{"formula": "Nb₄GaC₂As", "sg": "#187", "xc": "r²SCAN", "product of resistivity and electron mean free path along the least favourable axis [×10⁻¹⁶ Ω m²]": 47.9}
{"formula": "Sc4InAl3", "sg": "Pmma", "xc": "r²SCAN", "product of resistivity and electron mean free path along the least favourable axis [×10⁻¹⁶ Ω m²]": 30.7}